Calculated properties

[r2SCAN+rVV10 shifted to the HSE06 gap] monoclinic RbSnICl2 in P21/m, No. 11: calculated absorption edge offset above Eg = 0.16 eV, photon energy at which the direct absorption coefficient reaches 10 μm⁻¹ = 2.95 eV, direct optical absorption coefficient α at λ = 589 nm = 0.00 per μm, ideal solar conversion efficiency of a 0.5 micron thick PV cell without phonon-assisted absorption = 6.4 %